DFT results

triclinic Y<sub>3</sub>CuO<sub>6</sub> in P-1, substitutional Cl on the O site (Cl<sub>O</sub>), site 2i at 0.15 0.29 0.39, in equilibrium with the phases into which the crystal would decompose; r2SCAN with HSE06 band edges; defect formation enthalpy with the Fermi energy at midgap 2.37 eV